Simulation summary

compound & space group & theory & computed band-gap energy [eV] \\
\hline
NaNiH$_{3}$ & #221 & HSE06 & 2.17 \\